intermetallic PrNiGa (space group Pnma) | r2SCAN meta-GGA | optical absorption per unit volume of a small spherical particle in water between 400 and 700 nm: 14 μm²/μm³ | optical absorption per unit volume of a small spherical particle in water between 700 and 1350 nm: 5.7 μm²/μm³
barium palladium phosphide BaPdP₂ (space group Amm2) | r²SCAN+rVV10 | optical absorption per unit volume of a small spherical particle in water between 400 and 700 nm: 13 μm²/μm³ | optical absorption per unit volume of a small spherical particle in water between 700 and 1350 nm: 12 μm²/μm³